DFT results

BTb [R-3m] | r2SCAN+D4 | shear modulus G 37 GPa | elastic modulus (E) 95 GPa